1. Tl3Mn2ZrSe6 (C2/m): r²SCAN+rVV10 DOS at the Fermi level 0.31 per eV per atom
2. Ca12Cu6Al (Im-3, #204): r²SCAN DOS at the Fermi level 0.74 per eV per atom
3. ScNi4Bi (F-43m, #216): r²SCAN DOS at the Fermi level 1.01 per eV per atom
4. Sr3Pt4Ga4 (I-43m, #217): r²SCAN DOS at the Fermi level 0.31 per eV per atom
5. La4Ru2Ag (P1, #1): r²SCAN DOS at the Fermi level 0.75 per eV per atom
6. BaIn6Bi2 (P4/mmm, #123): r²SCAN+rVV10 DOS at the Fermi level 0.44 per eV per atom
7. VW5Mo4 (P4/mmm, #123): r²SCAN DOS at the Fermi level 0.45 per eV per atom
8. YPtAuZn (R3m, #160): r²SCAN DOS at the Fermi level 0.46 per eV per atom